Computed values

compound  symmetry  system  functional  remark  result
titanium oxide (Ti₄O₅)  I4/m  -  GGA-PBEsol  without LO-TO splitting  highest-frequency Γ mode without LO–TO splitting 616 cm-1
GaBNSb  P3m1  +3.6% biaxial strain in the (0001) plane  r²SCAN  -  mean atomic volume 16.1 Å3/atom
Sn3Si5GeC3  Cm  +3% biaxial strain in the (001) plane  PET-OMAD-S (machine-learned potential)  without LO-TO splitting  highest-frequency Γ mode without LO–TO splitting 704 cm-1
tantalum vanadium phosphide (TaV₃P₂)  I4mm  -  r²SCAN  without LO-TO splitting  highest-frequency Γ mode without LO–TO splitting 437 cm-1
KBrCl₂  R3̄m  -  HISS  -  elastic stiffness c44 6.27 GPa
Mg₃Zn₃S₄Te₂  P3m1  -  GGA-PBEsol  -  bulk modulus B0 54 GPa
SbRh3  Pm-3m  -  PBEsol+SOC  without LO-TO splitting  highest-frequency Γ mode without LO–TO splitting 234 cm-1
As₄Se₂S  R3̄m  at 1.5 GPa  HSE06+D3(BJ)  -  mean atomic volume 20.1 Å3/atom
CsH2N  P21/m  -  AM05  -  theoretical band gap 1.95 eV
AuAsTe₄  C2/m  uniaxial strain ε = +1.5% along [100]  MACE-MPA-0 (machine-learned potential)  -  mean atomic volume 27.8 Å3/atom
ordered MgSe₀.₁₂₅S₀.₁₂₅Te₀.₇₅  Pm  -  HISS  -  wavenumber of the lowest-lying optical phonon at the Brillouin zone centre (negative if imaginary) 44.32 cm-1
ordered Mg₀.₅Cd₀.₂₅Zn₀.₂₅Te  R3m  -  GGA-PBEsol  -  formation energy per atom -0.59 eV per atom